At the r2SCAN level, monoclinic SnB₂S₄ [P2₁/c] shows an electrons per atom (filled shells, Sn 5s) of 1.9, a band centre from the valence band top (filled shells, Sn 5s) of -5.35 eV, an electrons per atom (filled shells, Sn 5p) of 1.5, an electrons per atom (filled shells, B 2p) of 2.3, an electrons per atom (filled shells, S 3p) of 4.3 and a band centre from the valence band top (filled shells, S 3p) of -3.36 eV.